{"formula": "HCOOH adsorbed on Rh(111) precovered with 1.9 (MeCp) per nm²", "case": "1.57 nm² cell", "xc": "r2SCAN+rVV10//rev-vdW-DF2", "remark": "the same calculation in rev-vdW-DF2 missed its lab check on clean surfaces; the slab's lower magnetic state isn't used", "adsorption energy, with more negative values meaning stronger binding [eV]": -0.80}
{"formula": "subsurface interstitial N under the Si-terminated TaSi2(10-12) surface", "case": "the most weakly bound atom of an adsorbed layer of 4.9 N atoms/nm² (5 per cell), with the others left on the surface, most stable site up to 2.15 Å deep", "xc": "BEEF-vdW on rescaled rev-vdW-DF2 geometries", "remark": "the same calculation in rev-vdW-DF2 missed its lab check on pure metals", "E − E(N on surface) [eV]": 0.53}
{"formula": "cation-codoped polar orthorhombic HfO2 containing Sr (3.12% of cation sites) and W (3.12% of cation sites)", "case": "stress-free, one Hf30SrWO64 SQS, most favourable unconstrained ferroelectric reversal path identified in a cell of 32 f.u.", "xc": "DFT (r2SCAN)", "remark": "not checked against measurements; its saddle is one of uniform reversal", "ΔEsw (switching barrier) [meV per formula unit]": 48.2}
{"formula": "indium phosphide (InP)", "case": "nearest-neighbor Se_P–v_In pair, lowest formation energy configuration for each q", "xc": "hybrid DFT (HSE06)", "(-1/-2) charge transition level above the VBM at -1.5% hydrostatic volume change [eV]": 0.667, "(-1/-2) charge transition level above the VBM at +1.5% hydrostatic volume change [eV]": 0.736, "(-1/-2) transition level above the valence band maximum under -2% biaxial (001) in-plane strain, for the lowest-energy orientation [eV]": 0.612, "(-1/-2) transition level above the valence band maximum under +2% biaxial (001) in-plane strain, for the lowest-energy orientation [eV]": 0.635, "ε(-1/-2) − E_VBM for the lowest-energy orientation under [110] uniaxial stress at -1% strain [eV]": 0.658, "ε(-1/-2) − E_VBM for the lowest-energy orientation under [110] uniaxial stress at +1% strain [eV]": 0.692}
{"formula": "orthorhombic hafnium oxide (HfO2)", "sg": "Pca2_1, #29", "case": "point defect W_Hf, charge -2, spin 1, about C1 symmetry, nucleus: Hf with 7 O at 2.06 to 2.21 Å, 3.45 Å from the atom with the most spin", "xc": "DD-PBE0 on HSE06 geometries", "remark": "this charge is never the stable one; the electron may be partly the host's own", "∫(ρ↑ − ρ↓) dV over the atom's Voronoi cell [electrons]": 0.003}
{"formula": "tetragonal iridium oxide (IrO2)", "sg": "P4_2/mnm, #136", "case": "Ge diffusing by the vacancy mechanism, replacing iridium, with an iridium-site vacancy as its partner", "xc": "DFT (r2SCAN)", "net atomic charge of Ge from Bader analysis, lowest-energy state [e]": 2.52, "m_Ge, lowest-energy state [μ_B]": 0, "relaxation volume in the lowest-energy state [Å^3]": -7.1, "closest Ge-O contact in the lowest-energy structure [Å]": 1.90}
{"formula": "amorphous ternary oxide containing gallium and zinc in a mole ratio of 2 to 1", "case": "O atom (bonded to 2 Ga and 2 Zn; 3.75 Å from the defect) at interstitial H (charge -1; as a hydroxyl; nearest metals Ga at 2.5 Å, Ga at 2.7 Å, Ga at 3.1 Å, Ga at 3.3 Å and Ga at 3.3 Å)", "xc": "LAK on r2SCAN geometries", "remark": "such values missed their lab check; a learned potential made the glass; metals trap two of the electrons; includes a lasting rearrangement of the glass", "C_Q (e²qQ/h) of ¹⁷O [MHz]": -3.01}
{"formula": "product complex of the gas-phase protolysis Ir(Me-amd)(CO)2 + HCl → IrCl(CO)2 + HMe-amd", "case": "singlet; HMe-amd: N,N'-dimethylacetamidine, Me-amd: N,N'-dimethylacetamidinate", "xc": "ωB97M-V//ωB97X-D3(BJ)", "remark": "not checked against measurements", "H(298 K) − ΣH(free reactants, 298 K) [kJ/mol]": -129.4}
{"formula": "α-AlF3(01-12) with a single AlF3 ad-unit", "case": "ligand transfer F* + CCl4 → Cl* + CFCl3, which hands Cl to the added Al atom (originally bonded to 5 F), surface unit cell of 1.92 nm²", "xc": "HSE06-D3(BJ)//r2SCAN+rVV10", "remark": "r2SCAN+rVV10 missed its lab check on barriers; a higher saddle may lie on the way; includes a rearrangement after desorption; the barrier may be largely the molecule's release from another site", "overall barrier including desorption (largest rise from any state to a later one) [eV]": 1.45}
{"formula": "hafnium zirconium oxide (HfZrO4)", "sg": "Pc, #7", "case": "nearest-neighbor W_Hf–v_O pair, polar orthorhombic phase, Hf and Zr in alternate (001) planes, charge -1, spin 1/2, on the O site with 1 Hf and 2 Zr at a mean 2.11 Å, about C1 symmetry, nucleus: O with 2 Zr at 2.10 to 2.17 Å, 1 Hf at 2.18 Å and 1 W at 2.28 Å, 2.28 Å from the atom with the most spin", "xc": "r2SCAN on HSE06 geometries", "remark": "this charge is never the stable one; the ground state is unsure", "¹⁷O quadrupole coupling constant [MHz]": -2.25, "∫(ρ↑ − ρ↓) dV over the atom's Voronoi cell [electrons]": 0.029}
{"formula": "2×1-reconstructed silicon (001) surface passivated with hydrogen", "case": "reaction CH3(g) + H* → CH4(g) (abstraction by a radical) at a surface Ge atom next to Ge, 2.36 nm² surface cell", "xc": "r2SCAN+rVV10", "remark": "its k-points omit Γ, so the gap may be too wide", "position of the reacted slab's lowest empty electronic state relative to E_vac after release of any product gas [eV]": -4.11}
{"formula": "CoCl2* → CoCl* + Cl* on Co/Si-terminated CoSi(100) with 3.4 preadsorbed N(CH3)2 per nm²", "case": "1.17 nm² surface supercell", "xc": "optB88-vdW//rev-vdW-DF2", "remark": "this method puts whole depositions too far uphill", "surface reaction energy ΔE, each adsorbate in its own cell [eV]": -0.68}
{"formula": "tetragonal titanium nitride (Ti2N)", "sg": "P4_2/mnm, #136", "case": "bromine trapped by the titanium vacancy", "xc": "PBEsol on rescaled r2SCAN geometries", "remark": "not checked against measurements", "base-10 logarithm of the number of vacancies per host atom needed to bind half of the bromine atoms at 100 °C": -47.6, "base-10 logarithm of the number of vacancies per host atom needed to bind half of the bromine atoms at 400 °C": -26.5, "base-10 logarithm of the number of vacancies per host atom needed to bind half of the bromine atoms at 800 °C": -16.7}
{"formula": "amorphous ternary oxide containing indium and gallium in a mole ratio of 1 to 1", "case": "O atom (bonded to 1 In and 3 Ga; to 1 In and 2 Ga without the defect; 3.71 Å from the defect) at an O vacancy holding one H (charge -1; as H on metal; the missing O was bonded to 3 In and 1 Ga; nearest metals Ga at 1.9 Å, In at 2.4 Å, In at 2.6 Å, In at 2.7 Å and In at 3.1 Å)", "xc": "DFT (r2SCAN)", "remark": "not checked against measurements; a learned potential made the glass; it may ionize in a larger cell; metals trap two of the electrons, and in HSE06 such forms are almost never as stable as charge +1; includes a lasting rearrangement of the glass; without the cell's charged background, about 0.2 eV higher per unit of positive charge; with the core hole its sign may differ", "initial-state oxygen 1s core-electron binding energy minus its mean value in the film without defects [eV]": -0.15, "initial-state ΔBE(O 1s) vs. the same atom without the defect [eV]": 0.34}
{"formula": "pristine Al(111) slab", "case": "band of the antisymmetric C-H stretch of CH3 bonded to N (4 modes per cell) at the reacting site before the step SiMe3* → SiMe2* + Me* (earlier: SiMe3(NMe2) dissociates at its bond to NMe2), 1.1 nm² supercell", "xc": "r2SCAN+rVV10", "remark": "such values missed their lab check in r2SCAN+rVV10", "intensity-weighted average harmonic wavenumber [cm⁻¹]": 3055, "band position with Morse anharmonic correction [cm⁻¹]": 2920, "vibrational wavenumber in the harmonic approximation with hydrogen exchanged for deuterium [cm⁻¹]": 2263}
{"formula": "hexagonal La2O3", "case": "nearest-neighbor N_O–H_i pair, charge -1, spin 1/2, on the O site with 6 La at a mean 2.73 Å, about C3v symmetry, nucleus: La with 7 O at 2.36 to 2.82 Å, 4.23 Å from the atom with the most spin, mean of 3 alike", "xc": "hybrid DFT (HSE06)", "remark": "this charge is never the stable one", "∫(ρ↑ − ρ↓) dV over the atom's Voronoi cell [electrons]": 0.044, "atomic p spin population ρp (PAW sphere) [electrons]": 0.001, "d contribution to the site's PAW-sphere spin magnetisation [electrons]": 0.018, "atomic f spin population ρf (PAW sphere) [electrons]": 0.006}
{"formula": "gas-phase conversion of SiH2Cl2 to SiHCl2OC(CH3)(O) via protonolysis by CH3C(O)OH with release of H2", "xc": "ωB97M-V//ωB97X-D3(BJ)", "remark": "this method missed its lab check on activation energies", "ΔH‡(298 K) relative to separated reactants on the singlet surface [kJ/mol]": 74.9}
{"formula": "gas-phase ion-pair formation e⁻ + TiCl2(OMe)2 → TiCl(OMe)2⁺ + Cl⁻ + e⁻", "xc": "CCSD(T)//ωB97X-D3(BJ)", "remark": "not checked against measurements; some of this molecule's thresholds have a large triples correction", "thermodynamic energy threshold E_thr at 0 K [eV]": 7.98}
{"formula": "slab model of the monoclinic HfO2 (001) surface (P21/c, free-standing, 6 cation layers)", "case": "p(2×1), clean surfaces, 2 substitutional Sc at Hf sites with 1 O vacancy per 53 Å² cell, dopants in the surface cation layer", "xc": "LDA on r2SCAN+rVV10 geometries", "remark": "not checked against measurements", "Sc substitution energy, bixbyite-structure Sc2O3 consumed and monoclinic HfO2 produced [eV per Sc]": -0.265, "ΔE_vac(doped) − ΔE_vac(undoped) with ΔE_vac taken as dopant-side face minus far face [eV]": -0.27}
{"formula": "bare bixbyite In2O3(111)", "case": "Cl atom (in Cl3Si; bonded to Si; Cl-Si 2.10 Å) of reacted SiCl4 (split into Cl3Si (on O) and Cl (on In)), coverage 0.56 per nm²", "xc": "HSE06 ΔSCF on r2SCAN+rVV10 geometries", "remark": "not checked against measurements; other products may be lower", "Cl 2p3/2 BE shift (reference: Cl attached to Si in SiCl4 vapor) [eV]": -0.89}
{"formula": "Ge(111):H (1 H per top Ge)", "case": "etch step (*Ge)3Ge(NH2) + H2O(g) → (*Ge)2Ge(NH2)(OH) + *GeH (H2O breaking the Ge-Ge back bond), 1.25 nm² supercell", "xc": "transition-state theory on HSE06-D3(BJ)//r2SCAN+rVV10 with a ωB97M-V cluster correction", "remark": "r2SCAN+rVV10 missed its lab check on barriers", "decadic logarithm of the barrier-crossing frequency per vacant site in s⁻¹ from the gas at 1 Torr and 25 °C": -30.6, "decadic logarithm of the barrier-crossing frequency per vacant site in s⁻¹ from the gas at 1 Torr and 250 °C": -16.7, "decadic logarithm of the barrier-crossing frequency per vacant site in s⁻¹ from the gas at 1 Torr and 600 °C": -9.2, "log base 10 of the per-second reaction rate constant of the adsorbed species at 25 °C": -26.2, "log base 10 of the per-second reaction rate constant of the adsorbed species at 250 °C": -10.6, "log base 10 of the per-second reaction rate constant of the adsorbed species at 600 °C": -2.2}
{"formula": "amorphous ternary oxide containing gallium and zinc in a mole ratio of 1 to 2", "case": "O atom (neighbours Ga at 1.86 Å (which has 4 O), Zn at 2.02 Å (3 O), Zn at 2.03 Å (5 O), Zn at 2.15 Å (4 O); 2.67 Å from the defect) at an O vacancy (charge 0; the missing O was bonded to 1 Ga and 3 Zn; nearest metals Zn at 1.5 Å, Ga at 1.7 Å, Zn at 2.2 Å, Zn at 2.2 Å and Zn at 3.3 Å)", "xc": "r2SCAN with a full core hole", "remark": "such values missed their lab check; a learned potential made the glass", "shift in the O K-edge absorption threshold with respect to the same atom without the defect [eV]": -0.63, "O K-edge absorption centroid shift relative to the same atom without the defect [eV]": -0.11}
{"formula": "substitutional F at the O site in a-InGaZnO with In:Ga:Zn = 2:1:3", "xc": "HSE06 (relaxed in HSE06)", "remark": "a learned potential made the glass; not checked against measurements; a lower hop is often missed; one hop doesn't show how mobile it is", "σ(Ea) over sites, lowest single hop of F, q = +1 [eV]": 0.80}
{"formula": "amorphous ternary oxide containing gallium and zinc in a mole ratio of 1 to 5", "case": "O atom (neighbours Zn at 1.87 Å (which has 4 O), Ga at 1.87 Å (3 O), Zn at 1.91 Å (4 O); 2.42 Å from the defect) at an O vacancy (charge 0; the missing O was bonded to 1 Ga and 3 Zn; nearest metals Ga at 1.5 Å, Zn at 1.6 Å, Zn at 2.7 Å, Zn at 2.8 Å and Zn at 3.1 Å)", "xc": "r2SCAN with half a core hole", "remark": "such values missed their lab check; a learned potential made the glass", "shift in the O K-edge absorption threshold with respect to the same atom without the defect [eV]": -0.57, "O K-edge absorption centroid shift relative to the same atom without the defect [eV]": 0.20}